First-principles data

Formula  Space group  Case  Method  Remark  Result
gaseous HfH4  -  name: hafnium tetrahydride  binary-encounter-Bethe (BEB) theory on G0W0 levels//ωB97X-D3(BJ)  not checked against measurements  electron-impact total ionization cross section (TICS) at 12 eV 0.323 Å²; electron-impact total ionization cross section (TICS) at 15 eV 1.75 Å²; electron-impact total ionization cross section (TICS) at 20 eV 3.72 Å²; electron-impact total ionization cross section (TICS) at 30 eV 5.77 Å²; electron-impact total ionization cross section (TICS) at 50 eV 6.85 Å²; electron-impact total ionization cross section (TICS) at 70 eV 6.86 Å²
Pd2Si  P-62m  Ti on Pd's site, the lowest of the inequivalent sites, rich limits set by the pure elements or spontaneous vacancies, ignoring other compounds  r²SCAN  not checked against measurements  dissolution energy of Ti from bulk Ti (Pd-rich) 0.07 eV; dissolution energy of Ti from bulk Ti (Si-rich) -0.97 eV
scission of surface-bound Rh(CH2CHCH2)(CO)2 into surface-bound Rh(CH2CHCH2)(CO) and CO on Rh(100)  -  -  RPBE//rev-vdW-DF2  this method puts whole depositions too far uphill  reaction energy E_rxn, non-interacting separate adsorbates -0.25 eV
BaF2(111) surface  -  reaction Ba* + 2 F* + 2 pyridine(g) → Ba vacancy + BaF2(py)2(g) (py = pyridine) at a top Ba atom (originally bonded to 7 F), cell area 1.48 nm²  ωB97M-V//r2SCAN+rVV10  not checked against measurements  net reaction energy per atom removed 4.70 eV
rhombohedral AlLaO3  -  Mg at the Al position paired with N at the O position, ground-state configuration in each charge state  DD-r2SCAN  rough, as the host's stress is far from linear; not checked against measurements  lowest principal value of the elastic dipole tensor for q = +4, E_F = E_VBM (positive = expansive) 14.6 eV; intermediate principal value of the elastic dipole tensor (positive = expansive) for charge state +4, Fermi level at the VBM 29.7 eV; largest principal value of the elastic dipole tensor in charge state +4 with the Fermi level at the VBM (positive for lattice expansion) 41.7 eV
Hf_Zn near the a-HfO2/a-InGaZn4O7 interface  -  0.2 Å deep in the a-HfO2 layer measured from interface 1, bonded to 4 O  HSE  one site in one model  net spin magnetic moment in charge state +2 0.00 μB; nearest-neighbor distance of the Hf atom, to O, charge state +2 2.010 Å; net atomic charge on the Hf atom from IAO population analysis, charge state +2 1.44 e
the reaction HCOOH* → CHOH* + O* on Ru(0001) precovered with 1.3 cod per nm²  -  1.59 nm² cell, cod: 1,5-cyclooctadiene  harmonic transition-state theory on RPBE//rev-vdW-DF2  an adsorbed state may be short-lived  log10 of the backward rate constant in site⁻¹ s⁻¹ at 300 °C and unit coverages 5.0
MgZnSe2  P-4m2  Sr on Mg's site, an ordered alloy  r2SCAN+rVV10 with HSE06 band edges + a polaron self-interaction correction  such peaks were too low in GaN  emission maximum assuming radiative electron capture by a center of charge +1 2.23 eV